DFT results

1. V2RhPd (P4/mmm): DFT (r2SCAN) unscreened Drude plasma frequency ħω_p 4.60 eV, minimum unscreened plasma energy over polarizations 4.45 eV, lowest-energy plasmon 11.30 eV, plasmonic figure of merit −ε′/ε″ at 633 nm 0.19, solar absorptance of an opaque sample 35 %, daylight transmission at 10 nm thickness 14 %
2. Sc2ZrC2 (R-3m): DFT (r2SCAN) unscreened Drude plasma frequency ħω_p 3.35 eV, minimum unscreened plasma energy over polarizations 1.27 eV, lowest-energy plasmon 8.55 eV, solar absorptance of an opaque sample 57 %, daylight transmission at 10 nm thickness 41 %, width of the photon-energy range with hyperbolic dispersion 0.26 eV